DFT results

We ran r2SCAN+rVV10 on GaCl3 adsorbed on a full inhibitor layer of (dimethylamino)trimethylsilane (bound by SiMe3(NMe2) + H* → SiC3H9* + C2H7N; 2.5 per nm²), less one molecule per cell, on amorphous HfO2 with 6.7 OH per nm² (1.19 nm² cell) (remark: one patch of a glass that a learned potential made) and found that its shortest distance from the molecule's Cl to the surface's H is 2.24 Å, its shortest distance from the molecule's Ga to the surface's O is 1.88 Å, its height of the precursor's Ga above the undisturbed layer's top heavy atom is -2.0 Å and its net Bader charge of the adsorbed molecule is -0.12 e.
When RuO4 adsorbed on a full inhibitor layer of isopropanol (bound by iPrOH → C3H7O* + ½ H2; 3.4 per nm²) on bare (111) face of copper (supercell area of 1.48 nm²) is calculated with transition-state theory on r2SCAN+rVV10 (remark: not checked against measurements; the inhibitors move aside, over an unknown barrier; with estimated vibrations), the Arrhenius activation energy of molecular desorption (250 °C) is 3.59 eV, the log10 of the prefactor of molecular desorption in s⁻¹ (250 °C) is 17.0, the log10 of the rate constant of molecular desorption in s⁻¹ (150 °C) is -25.8, the log10 of the rate constant of molecular desorption in s⁻¹ (250 °C) is -17.6 and the log10 of the rate constant of molecular desorption in s⁻¹ (350 °C) is -12.0.